formula & space group & method & remark & result \\
\hline
ZrCu₂Ge₂ & I4/mmm & r2SCAN & - & permittivity at 633 nm (ε1) -1.8; permittivity at 633 nm (ε2) 21 \\
ordered Ba₀.₅Sr₁.₅Ge & Pmc2₁ & r2SCAN & - & gap slope with pressure -33.6 meV/GPa; calculated gap slope with log volume 0.97 eV; calculated least direct gap slope with log volume 0.97 eV; hydrostatic bulk modulus 28.8 GPa \\
K₂NaCuCl₅ & Cmc2₁ & r2SCAN+U+rVV10 & - & quadrupole coupling size (Cu) 119 MHz; highest NQR line (Cu) 60.5 MHz \\
C₁₂H₁₃BN₈ & P2₁ & HSE06 & - & calculated band gap 5.2 eV \\
BaScPuO₆ & P3̄1c & r2SCAN & - & elastic constant (C11) 165 GPa; elastic constant (C12) 94.3 GPa; elastic constant (C13) 49.7 GPa; elastic constant (C33) 84.4 GPa; elastic constant (C44) 33.3 GPa; elastic constant (C15) 14.0 GPa \\
Cs₃RbZn₂Cl₈ & P3̄m1 & r2SCAN+rVV10 shifted to the HSE06 gap & - & refractive index at 589 nm (across c) 1.62; refractive index at 589 nm (along c) 1.66 \\
RbCdRhF6 & Imma & r2SCAN & - & electron mass (along a) 0.69 m_e; electron mass (along c) 23 m_e; electron mass (along b) 29 m_e \\
Y₈GeTe₃S₃ & R3̄m & r2SCAN+rVV10 & - & mean Bader basin volume (Y) 19.2 Å³; mean Bader basin volume (Ge) 33.4 Å³; mean Bader basin volume (Te) 40.1 Å³; mean Bader basin volume (S) 28.3 Å³ \\
Fr4Ag3F10 & I4/mmm & r2SCAN & - & spin polarisation of current -42 % \\
CsAgHfCl₆ & P3̄1c & r2SCAN+rVV10 & - & mean Bader basin volume (Cs) 38.9 Å³; mean Bader basin volume (Ag) 19.7 Å³; mean Bader basin volume (Hf) 11.5 Å³; mean Bader basin volume (Cl) 32.6 Å³ \\
RbTlZnF₆ & P312 & r2SCAN & - & electron density of states mass 0.89 m_e; effective density of conduction states at 300 K 2.1e+19 per cm³; distance to the next conduction band 4.48 eV; hole mass 20 m_e; hole density of states mass 18 m_e; effective density of valence states at 300 K 2e+21 per cm³ \\
Zr₄InN & P2/m & r2SCAN & - & elastic constant (C44) 67.5 GPa; elastic constant (C55) 29.9 GPa; elastic constant (C66) 56.8 GPa; elastic constant (C15) -12.4 GPa; elastic constant (C25) 10.1 GPa; elastic constant (C35) 6.3 GPa \\
vanadium tetrafluoride & Pmna & r2SCAN+U+rVV10 shifted to the HSE06 gap & - & refractive index at long wavelengths 1.68; electronic permittivity 2.83; refractive index at 589 nm 1.71; birefringence at long wavelengths 0.179; birefringence at 589 nm 0.192; Abbe number 33 \\
Y₈Si₃SeS₄ & R3̄m & r2SCAN & - & nearest neighbours (Y–S) 2.82 Å; nearest neighbours (Y–Si) 2.82 Å; nearest neighbours (Y–Se) 2.89 Å \\
Y₃HfIr₄ & P4/mmm & r2SCAN & - & electrons per atom (filled shells, Y 4d) 2.1; band centre from the Fermi level (filled shells, Y 4d) -2.90 eV; electrons per atom (filled shells, Hf 5d) 2.9; band centre from the Fermi level (filled shells, Hf 5d) -3.71 eV; electrons per atom (filled shells, Ir 5d) 8.1; band centre from the Fermi level (filled shells, Ir 5d) -2.82 eV \\
Ti₃InGa₂ & P4/mmm & r2SCAN & - & reflectance (450 nm) 46 %; reflectance (550 nm) 48 %; reflectance (633 nm) 49 %; reflectance (650 nm) 49 % \\
KAmO₃ & Pm3̄m & HSE06 & - & calculated least direct gap 2.63 eV \\
Ho₃CuGeS₇ & P6₃ & r2SCAN & 4f levels left out & energy above hull 0.0 meV/atom; density 5.87 g/cm³ \\
Fe₅Ni₆Pd & Cmmm & r2SCAN & - & shear modulus 77.6 GPa; Young's modulus 205 GPa; Poisson ratio 0.32; density 8.87 g/cm³; hydrostatic bulk modulus 187 GPa; universal anisotropy index 1.2 \\
Ni₂ZnIn₂ & Immm & r2SCAN & - & mean Bader charge (Ni) -0.49 e; mean Bader charge (Zn) 0.13 e; mean Bader charge (In) 0.43 e \\
ordered ReTe₁.₅Se₀.₅ & P1̄ & r2SCAN+rVV10 & - & volume 25 Å³ per atom \\
Mg₇Zn₂ & P3̄m1 & r2SCAN & metallic, and in good metals electrons carry most of the heat & bulk over shear modulus 3.36; longitudinal sound speed 4.75 km/s; transverse sound speed 2.19 km/s; mean sound speed 2.47 km/s; Debye temperature 270 K; minimum lattice thermal conductivity 0.69 W/(m K) \\
VWSn & I4/mmm & r2SCAN & - & elastic constant (C11) 267 GPa; elastic constant (C12) 111 GPa; elastic constant (C13) 100 GPa; elastic constant (C33) 223 GPa; elastic constant (C44) 75.2 GPa; elastic constant (C66) 88.2 GPa \\
FeCo₆Ge & P6̄m2 & r2SCAN & - & field gradient Vzz (Fe) 0.51 ×10²¹ V/m²; field gradient's asymmetry (Fe) 0.00; field gradient Vzz (Ge) -0.75 ×10²¹ V/m²; field gradient's asymmetry (Ge) 0.00; quadrupole coupling size (Ge) 3.56 MHz; highest NQR line (Ge) 0.593 MHz \\
Ca₄AgAu₃ & I4/mmm & r2SCAN & - & permittivity at 633 nm (ε1) -3.2; permittivity at 633 nm (ε2) 7.3 \\
Tl₂SbBr₅ & C2 & r2SCAN+rVV10 & - & electron density of states mass 3.2 m_e; effective density of conduction states at 300 K 1.4e+20 per cm³; distance to the next conduction band 1.28 eV; hole mass 0.98 m_e; hole density of states mass 2.7 m_e; effective density of valence states at 300 K 1.1e+20 per cm³ \\
Ta14NbMo & Cmmm & r2SCAN & - & volume 18 Å³ per atom \\
Ba3MnHf2O9 & P-3m1 & HSE06 & - & calculated band gap 3.6 eV \\
CaCu₂Zn₃ & P6/mmm & r2SCAN & - & electrons per atom (filled shells, Cu 3d) 9.8; band centre from the Fermi level (filled shells, Cu 3d) -3.18 eV; electrons per atom (filled shells, Zn 3d) 10; band centre from the Fermi level (filled shells, Zn 3d) -7.53 eV \\
La2Mn2C3 & C2/m & r2SCAN & - & largest spin moment within a sphere 1.69 μB \\
SnTa4Se8 & P63/mmc & r2SCAN & - & formation energy -0.9 eV per atom \\
barium manganese fluoride & Cmc2₁ & HSE06 & - & calculated band gap 5.3 eV \\